Calculated properties

- S substituted for Al at the (211) twin boundary of θ-phase CuAl2, one solute atom per 0.74 nm²: RPBE (remark: not checked against measurements; the solute relaxes over 1 Å off that site) segregation energy from a substitutional site in bulk CuAl2 (negative if bound) (most stable site) -0.31 eV